According to r2SCAN, a TiPd$_2$Sn(100) slab (I4/mmm) (film thickness 4.3 Å) has an avg. NN distance r$_{NN}$ of 2.615 Å, a film thickness measured between the outermost atomic centers of 2.696 Å and a smallest interatomic separation of 2.566 Å.

According to r²SCAN+D3(BJ), a sheet of Ta2W3S10 (Cm) (1 layer) has an avg. NN distance r$_{NN}$ of 2.416 Å, a thickness between the outermost atoms of 3.117 Å, a unit-cell edge length a of 3.246 Å and a b lattice parameter of 28.13 Å.

At the PBEsol level, a Fe$_2$Co$_2$Al$_7$(010) slab (C2/m) (film thickness 7.4 Å) shows an avg. NN distance r$_{NN}$ of 2.354 Å, a film thickness measured between the outermost atomic centers of 6.379 Å and a smallest interatomic separation of 2.290 Å.

At the r2SCAN level, the (010) surface of WIrRh (P21/m) (8.7 Å film) shows an avg. NN distance r$_{NN}$ of 2.608 Å, a film thickness measured between the outermost atomic centers of 6.482 Å and a smallest interatomic separation of 2.590 Å.

At the r2SCAN level, a Ti$_2$Co$_2$Pd(101) slab (P4/mbm) (film thickness 7.9 Å) shows an avg. NN distance r$_{NN}$ of 2.392 Å, a film thickness measured between the outermost atomic centers of 7.228 Å and a smallest interatomic separation of 2.231 Å.

At the r2SCAN level, a CaLa$_2$Ag$_6$(10-10) slab (P6/mmm) (film thickness 21.4 Å) shows an avg. NN distance r$_{NN}$ of 2.924 Å, a film thickness measured between the outermost atomic centers of 19.20 Å and a smallest interatomic separation of 2.734 Å.

At the r2SCAN level, the (10-10) surface of HfRuGa (P-62m) (6.1 Å film) shows an avg. NN distance r$_{NN}$ of 2.589 Å, a film thickness measured between the outermost atomic centers of 4.597 Å and a smallest interatomic separation of 2.432 Å.

At the HSE06 level, a potassium permanganate(001) slab (Pnma) (film thickness 7.4 Å) shows an avg. NN distance r$_{NN}$ of 1.779 Å, a film thickness measured between the outermost atomic centers of 6.826 Å and a smallest interatomic separation of 1.560 Å.

According to r2SCAN, a SrZn$_3$(100) slab (C2/m) (film thickness 10.6 Å) has an avg. NN distance r$_{NN}$ of 2.694 Å, a film thickness measured between the outermost atomic centers of 9.587 Å and a smallest interatomic separation of 2.426 Å.

According to PBEsol, the (10-10) surface of MgGdAg (P-62m) (13.2 Å film) (remark: not the ground state) has an avg. NN distance r$_{NN}$ of 2.893 Å, a film thickness measured between the outermost atomic centers of 11.72 Å and a smallest interatomic separation of 2.782 Å.

At the HSE06 level, the (11-20) surface of PbSnSSe (R3m) (10.5 Å film) shows an avg. NN distance r$_{NN}$ of 2.678 Å, a film thickness measured between the outermost atomic centers of 8.430 Å and a smallest interatomic separation of 2.445 Å.

According to r2SCAN, a RuRhCoAl$_3$(11-20) slab (P3m1) (film thickness 6.2 Å) has an avg. NN distance r$_{NN}$ of 2.492 Å, a film thickness measured between the outermost atomic centers of 4.209 Å and a smallest interatomic separation of 2.438 Å.

At the r2SCAN level, the (110) surface of ZrV2Ru3 (P4/mmm) (8.4 Å film) shows an avg. NN distance r$_{NN}$ of 2.544 Å, a film thickness measured between the outermost atomic centers of 6.897 Å and a smallest interatomic separation of 2.445 Å.

At the PBEsol level, an YbMn$_2$Ge$_2$(100) slab (I4/mmm) (film thickness 7.8 Å) shows an avg. NN distance r$_{NN}$ of 2.489 Å, a film thickness measured between the outermost atomic centers of 6.059 Å and a smallest interatomic separation of 2.345 Å.

At the r2SCAN level, a Mg$_3$Pd$_4$Al$_2$(10-11) slab (P-3m1) (film thickness 10.3 Å) shows an avg. NN distance r$_{NN}$ of 2.588 Å, a film thickness measured between the outermost atomic centers of 9.672 Å and a smallest interatomic separation of 2.470 Å.

At the r2SCAN level, an Ag$_2$Cu(101) slab (P4/nmm) (film thickness 8.2 Å) shows an avg. NN distance r$_{NN}$ of 2.632 Å, a film thickness measured between the outermost atomic centers of 7.501 Å and a smallest interatomic separation of 2.409 Å.